{"compound": "tetragonal As1 La2 O8 V1", "space_group": "#119", "method": "HSE06 hybrid DFT", "remark": "doubtful: it includes the strain energy of another functional's geometry", "enthalpy of mixing ΔH_mix from the I41/amd end members LaVO4 and LaAsO4 [meV atom⁻¹]": -0.336}